First-principles data

| compound | symmetry | theory | result |
|---|---|---|---|
| Cu2Ni2RhTa | Imm2 | r²SCAN | average bond length from Cu to its 6 closest atoms 2.346 angstrom |
| Ac4AgCu3O4S3Se | Cm | HSE06 | average bond length from Cu to its 6 closest atoms 2.597 angstrom; average bond length from Ag to its 6 closest atoms 2.690 angstrom |